DFT results

HfxZr1−xO2 (x = 0.75) [Pbca], substitutionally disordered alloy by HSE → computed bandgap energy 5.7 eV
TaNbO5 [C2/c], random alloy by HSE → computed bandgap energy 4.3 eV